Computed values

Compound & Space group & Case & Functional & Remark & Result \\
\hline
a-InZnO (In:Zn = 1:2) & - & O atom (of a hydroxyl; neighbours In at 2.09 Å (which has 5 O), In at 2.17 Å (6 O); H at 0.980 Å; 0.98 Å from the defect) at interstitial H (charge +1; as a hydroxyl; nearest metals Zn at 2.3 Å, In at 2.6 Å, In at 2.8 Å, In at 2.9 Å and Zn at 3.2 Å) & DFT-r2SCAN & not checked against measurements; a learned potential made the glass; without the cell's charged background, about 0.2 eV higher per unit of positive charge; with the core hole its sign may differ & O 1s XPS binding energy shift (initial-state approximation) referenced to the mean of all O sites in the defect-free film 0.51 eV; O 1s binding energy shift in the initial-state approximation, relative to the same atom without the defect 1.14 eV \\
a single Ru adatom at an A step (with a square microfacet), with Ti in every third site of its edge, of Ru(0001) & - & - & DFT-PBEsol & the adatom is metastable, as it's lower once it enters or rearranges the surface; the added element's arrangement is assumed & energy at the lower step edge relative to the terrace -1.259 eV \\
RhAl & Pm-3m & free-standing 1.12 nm thick (111) film, 13 atomic layers, both faces Al-terminated & PBEsol on rescaled r2SCAN geometries & this method missed its lab check on elements' work functions & electron work function 4.58 eV \\
pseudomorphic Re/MgO(100) with a clean substrate surface & - & - & rev-vdW-DF2 & the same calculation in r2SCAN+rVV10 missed its lab check on wetting & film growth energy per atom for ML 1 with unstrained bulk metal as the reference (negative sign = wetting) 4.01 eV; energy per atom to add ML 2, referenced to strain-free bulk metal -1.47 eV; energy per atom to add ML 3, referenced to strain-free bulk metal 1.10 eV; difference in surface energy between the 1 ML-covered and clean substrate, film atoms referenced to the bulk metal 7.30 J m-2; energy released per atom on forming the first monolayer from free gas-phase atoms (positive if exothermic) 4.07 eV \\